A C atom (in C5H12CuSi; bonded to 2 H, C and Cu) of the adsorbed product of the step O-H* + Cu(hfac)(vtms) → O-Cu(vtms)* + Hhfac (vtms = vinyltrimethylsilane) on hydroxyl-covered monoclinic HfO2(-111) with OH densities of 2.3 nm⁻² (terminal) and 2.3 nm⁻² (bridging) (coverage 0.76 per nm²) was studied in r²SCAN ΔSCF on r²SCAN+rVV10 geometries (remark: its lab check passed, but had no case like this; the product may have lower forms), where its core-level C 1s binding energy (from the vacuum level of the adsorbate-free surface, calibrated to one measured line) equals 289.83 eV.